Simulation summary

compound & space group & system & functional & mean outward shift of the defect site's first shell of neighbours [Å] & largest shift of a host atom [Å] \\
\hline
ZrTa2C3 & P-3m1 & neutral C vacancy (site 3 of 4), 36-atom cell & r²SCAN & 0.085 & 0.085 \\